Crystal, Symmetry, Theory, Result
Ti2FeGa, P4/mmm, r²SCAN, average atomic basin volume of titanium from Bader analysis 10.9 Å^3; average atomic basin volume of iron from Bader analysis 17.1 Å^3; average atomic basin volume of gallium from Bader analysis 19.6 Å^3
KBaMnBr5, C2/c, r2SCAN+U+rVV10, average atomic basin volume of potassium from Bader analysis 23.7 Å^3; average atomic basin volume of barium from Bader analysis 28.6 Å^3; average atomic basin volume of manganese from Bader analysis 15.3 Å^3; average atomic basin volume of bromine from Bader analysis 45.9 Å^3
tetragonal Rh2TmGe2, I4/mmm, r²SCAN, average atomic basin volume of thulium from Bader analysis 15.6 Å^3; average atomic basin volume of rhodium from Bader analysis 18.4 Å^3; average atomic basin volume of germanium from Bader analysis 16.5 Å^3
monoclinic U3Tl2CsS8, Cm, r2SCAN+rVV10, average atomic basin volume of cesium from Bader analysis 39.4 Å^3; average atomic basin volume of thallium from Bader analysis 36.7 Å^3; average atomic basin volume of uranium from Bader analysis 19.5 Å^3; average atomic basin volume of sulfur from Bader analysis 32.8 Å^3
K2InNpBr6, P21/c, r2SCAN+U, average atomic basin volume of potassium from Bader analysis 23.4 Å^3; average atomic basin volume of indium from Bader analysis 32.0 Å^3; average atomic basin volume of neptunium from Bader analysis 22.2 Å^3; average atomic basin volume of bromine from Bader analysis 44.7 Å^3
orthorhombic Rb3CsI4, Cmmm, r2SCAN+rVV10, average atomic basin volume of cesium from Bader analysis 41.2 Å^3; average atomic basin volume of rubidium from Bader analysis 31.3 Å^3; average atomic basin volume of iodine from Bader analysis 64.5 Å^3
monoclinic WCaSrBaO6, Cm, r²SCAN, average atomic basin volume of barium from Bader analysis 22.4 Å^3; average atomic basin volume of strontium from Bader analysis 17.3 Å^3; average atomic basin volume of calcium from Bader analysis 11.0 Å^3; average atomic basin volume of tungsten from Bader analysis 8.5 Å^3; average atomic basin volume of oxygen from Bader analysis 14.1 Å^3
tetragonal UNa3F8, I4/mmm, r2SCAN+U, average atomic basin volume of sodium from Bader analysis 8.0 Å^3; average atomic basin volume of uranium from Bader analysis 14.3 Å^3; average atomic basin volume of fluorine from Bader analysis 14.7 Å^3
tetragonal Sn4Cu3MgBa2, P-4m2, r²SCAN, average atomic basin volume of barium from Bader analysis 26.9 Å^3; average atomic basin volume of magnesium from Bader analysis 7.6 Å^3; average atomic basin volume of copper from Bader analysis 19.5 Å^3; average atomic basin volume of tin from Bader analysis 31.8 Å^3
Ru2ZnP, Cmcm, r²SCAN, average atomic basin volume of ruthenium from Bader analysis 15.3 Å^3; average atomic basin volume of zinc from Bader analysis 11.5 Å^3; average atomic basin volume of phosphorus from Bader analysis 11.9 Å^3
orthorhombic RhSrBaP, Amm2, r2SCAN+rVV10, average atomic basin volume of barium from Bader analysis 28.1 Å^3; average atomic basin volume of strontium from Bader analysis 20.5 Å^3; average atomic basin volume of rhodium from Bader analysis 28.5 Å^3; average atomic basin volume of phosphorus from Bader analysis 29.0 Å^3
orthorhombic La3GeC, Pmc21, r²SCAN, average atomic basin volume of lanthanum from Bader analysis 25.0 Å^3; average atomic basin volume of germanium from Bader analysis 41.8 Å^3; average atomic basin volume of carbon from Bader analysis 18.0 Å^3
orthorhombic AlAuMoTi, Pmmm, r²SCAN, average atomic basin volume of titanium from Bader analysis 9.8 Å^3; average atomic basin volume of molybdenum from Bader analysis 19.1 Å^3; average atomic basin volume of gold from Bader analysis 24.2 Å^3; average atomic basin volume of aluminum from Bader analysis 9.2 Å^3
1T-IrTe2, -, r2SCAN+rVV10, average atomic basin volume of iridium from Bader analysis 20.3 Å^3; average atomic basin volume of tellurium from Bader analysis 26.4 Å^3
tetragonal InCaTe2, P4/mmm, r2SCAN+rVV10, average atomic basin volume of calcium from Bader analysis 14.6 Å^3; average atomic basin volume of indium from Bader analysis 23.8 Å^3; average atomic basin volume of tellurium from Bader analysis 43.0 Å^3
monoclinic InIr3La6, P21/m, r²SCAN, average atomic basin volume of lanthanum from Bader analysis 26.5 Å^3; average atomic basin volume of iridium from Bader analysis 35.5 Å^3; average atomic basin volume of indium from Bader analysis 43.9 Å^3
hexagonal Sn2CoHf6, P-62m, r²SCAN, average atomic basin volume of hafnium from Bader analysis 17.9 Å^3; average atomic basin volume of cobalt from Bader analysis 20.6 Å^3; average atomic basin volume of tin from Bader analysis 28.4 Å^3
rhombohedral InAu4MgSc2, R-3m, r²SCAN, average atomic basin volume of scandium from Bader analysis 10.8 Å^3; average atomic basin volume of magnesium from Bader analysis 5.7 Å^3; average atomic basin volume of gold from Bader analysis 26.1 Å^3; average atomic basin volume of indium from Bader analysis 18.4 Å^3
tetragonal Pb2Cs3Br7, I4/mmm, r2SCAN+rVV10, average atomic basin volume of cesium from Bader analysis 42.9 Å^3; average atomic basin volume of lead from Bader analysis 23.7 Å^3; average atomic basin volume of bromine from Bader analysis 43.7 Å^3
orthorhombic PuCdBa2S5, Cmc21, r2SCAN+rVV10, average atomic basin volume of barium from Bader analysis 26.2 Å^3; average atomic basin volume of cadmium from Bader analysis 19.4 Å^3; average atomic basin volume of plutonium from Bader analysis 19.1 Å^3; average atomic basin volume of sulfur from Bader analysis 29.6 Å^3
orthorhombic Au5Ni3, Cmmm, r²SCAN, average atomic basin volume of nickel from Bader analysis 11.1 Å^3; average atomic basin volume of gold from Bader analysis 17.4 Å^3
CsHgTe, Immm, r2SCAN+rVV10, average atomic basin volume of cesium from Bader analysis 38.3 Å^3; average atomic basin volume of mercury from Bader analysis 32.4 Å^3; average atomic basin volume of tellurium from Bader analysis 49.2 Å^3
tetragonal InCsO2, I-42d, r²SCAN, average atomic basin volume of cesium from Bader analysis 32.9 Å^3; average atomic basin volume of indium from Bader analysis 15.4 Å^3; average atomic basin volume of oxygen from Bader analysis 17.9 Å^3
anti-K2NiF4-type Ca4Sb2O, -, r2SCAN+rVV10, average atomic basin volume of calcium from Bader analysis 14.3 Å^3; average atomic basin volume of antimony from Bader analysis 51.6 Å^3; average atomic basin volume of oxygen from Bader analysis 16.2 Å^3